Calculated properties

1. As3In4Sb (P-43m, No. 215): GGA-PBE alloy formation enthalpy from the F-43m parent compounds InSb and InAs 16.97 meV atom⁻¹